{"formula": "Sc7InN8", "sg": "C2/m", "case": "+1% biaxial strain in the (010) plane", "xc": "PET-MAD-S 1.6 (machine-learned potential)", "energy relative to the unstrained cell [meV/atom]": 3.166, "mean in-plane stress, positive in tension [GPa]": 4.320}